Computed values

Compound & Case & Theory & Remark & Relative Al 2p3/2 binding energy (zero at Al bonded to O and 2 C in gas-phase Me2AlOiPr) [eV] \\
\hline
Si0.5Ge0.5(100), with OH on each dimer's Si and H on its Ge, on alternate sides of the row & Al atom (in C5H13AlO; bonded to 2 C and O, and to O of the surface) of reacted AlMe2(OiPr) (turned into C5H14AlO2 (with OH from the slab, on Si)), coverage 0.82 per nm² & PBEsol ΔSCF on r²SCAN+rVV10 geometries & not checked against measurements; one random arrangement of the alloy; other products may be lower & -1.85 \\